Simulation summary

GGA-PBEsol run on GaAl2N3 (space group P3m1, #156), Zn_Al (site 3 of 4), on 1 of 16 sublattice sites finished: a = 3.136 Å, lattice parameter c = 15.26 Å, average nearest-neighbor distance at the 4-coordinate dopant site = 2.005 Å, volume change per atom = 0.597 %
GGA-PBEsol run on TiGeSi (space group Fdd2, #43), Al_Si, on 1 of 12 sublattice sites finished: a = 4.882 Å, b lattice parameter = 8.647 Å, lattice parameter c = 8.366 Å, average nearest-neighbor distance at the 10-coordinate dopant site = 2.734 Å, volume change per atom = 0.616 %